| crystal | case | functional | remark | result |
|---|---|---|---|---|
| N vacancy near the interface of Si<sub>3</sub>N<sub>4</sub> on the polar faces of GaN | 3.4 Å inside the a-Si<sub>3</sub>N<sub>4</sub> layer, measured from interface 1 with the Ga-face (0001) of GaN, site bonded to 3 Si atoms | TASK | one site in one model; the same calculation in HSE06 missed its lab check | trap energy E<sub>T</sub> − E<sub>V</sub> for the +1/0 transition, with respect to the GaN valence band 2.40 eV; trap energy E<sub>T</sub> − E<sub>V</sub> for the 0/-1 transition, with respect to the GaN valence band 2.88 eV |
| H_i near the interface of Al<sub>0.25</sub>Ga<sub>0.75</sub>N grown pseudomorphically on GaN(0001) | 2.7 Å into GaN, measured from its Ga-face (0001) junction with Al<sub>0.25</sub>Ga<sub>0.75</sub>N (interface 1), N coordination 1 at defect charge +1, Ga coordination 3 at defect charge -1 | r²SCAN | one site in one model; its depth differs with its charge; the same calculation in HSE06 missed its lab check | trap energy E<sub>T</sub> − E<sub>V</sub> for the +1/-1 transition, with respect to the GaN valence band 2.26 eV |
| O-vacancy defect near the interface between Al<sub>2</sub>O<sub>3</sub> and GaN(0001) | GaN(0001)/a-Al<sub>2</sub>O<sub>3</sub>, Ga face, interface 1, distance 0.8 Å into a-Al<sub>2</sub>O<sub>3</sub> | HSE06 | one site in one model; a metastable level; this method missed its lab check | trap energy E<sub>T</sub> − E<sub>V</sub> for the +1/0 transition, with respect to the GaN valence band 1.82 eV |
| a Ga dangling bond (backed by three N) near the interface of SiO2 on GaN(1-100) | 0.6 Å into the GaN from interface 1 | HSE06 | one site in one model; one charge is only metastable; this method failed its lab check on Si and SiC | trap energy E<sub>T</sub> − E<sub>V</sub> for the 0/-1 transition, with respect to the GaN valence band 3.74 eV; energy from the 0/-1 defect transition level up to the GaN CBM -0.53 eV; thermodynamic charge-state transition energy (0/-1) measured from the valence band top of amorphous SiO<sub>2</sub> 4.63 eV; E<sub>c</sub> − E(0/-1), amorphous SiO<sub>2</sub> 2.84 eV |
| an N dangling bond (backed by three Ga) with added H near the interface of Al2SiO5 on GaN(0001) | 1.2 Å into the GaN from interface 2, the N face, (000-1), of GaN against Al2SiO5 | TASK | one site in one model; one charge is only metastable; a lower structure may be missing; the same calculation in HSE06 missed its lab check | trap energy E<sub>T</sub> − E<sub>V</sub> for the +2/+1 transition, with respect to the GaN valence band -0.69 eV |
| O-vacancy defect near the interface between HfO<sub>2</sub> and GaN(0001) | 2.5 Å inside the a-HfO<sub>2</sub> layer, measured from interface 1 with the Ga-face (0001) of GaN, site bonded to 3 Hf atoms | HSE06 | one site in one model; a metastable level; the defect moves or rebonds away from this site; this method missed its lab check | trap energy E<sub>T</sub> − E<sub>V</sub> for the +1/0 transition, with respect to the GaN valence band 2.87 eV; energy from the +1/0 defect transition level up to the GaN CBM 0.34 eV; thermodynamic charge-state transition energy (+1/0) measured from the valence band top of amorphous HfO<sub>2</sub> 3.80 eV; E<sub>c</sub> − E(+1/0), amorphous HfO<sub>2</sub> 1.76 eV |